| compound | space group | system | functional | result | experimental value |
|---|---|---|---|---|---|
| CrMnSi | No. 156 | - | GGA-PBEsol | D_calc 6.89 g cm⁻³; density of states at the Fermi energy 0.97 per eV per atom | - |
| TaBS | No. 164 | - | r²SCAN+rVV10 | D_calc 8.84 g cm⁻³; energy relative to the most stable decomposition products -35 meV per atom; cohesive energy E_c 6.95 eV per atom; density of states at the Fermi energy 0.15 per eV per atom | - |
| Na₄SiO₄ | No. 2 | - | GGA-PBE | D_calc 2.57 g cm⁻³; cohesive energy E_c 4.45 eV per atom | density = 2.5 g/cm³ |
| Na₂MnF₅ | No. 83 | - | r²SCAN+U | D_calc 2.64 g cm⁻³; energy relative to the most stable decomposition products 122 meV per atom | - |
| CuAuI₂ | No. 67 | - | r²SCAN+rVV10 | D_calc 7.37 g cm⁻³; energy relative to the most stable decomposition products 44 meV per atom; cohesive energy E_c 2.81 eV per atom | - |
| BaCu₂O₂ | No. 122 | - | r²SCAN | D_calc 5.00 g cm⁻³; energy relative to the most stable decomposition products 45 meV per atom; cohesive energy E_c 4.55 eV per atom | - |
| TaRe₃ | No. 194 | without spin polarization | r²SCAN | D_calc 19.74 g cm⁻³; cohesive energy E_c 7.52 eV per atom; density of states at the Fermi energy 1.145 per eV per atom | TaRe3 (I-43m): density = 19.3 g/cm³ (approximate) |
| Ca₂HgTeO₆ | No. 2 | - | GGA-PBEsol | D_calc 6.18 g cm⁻³ | - |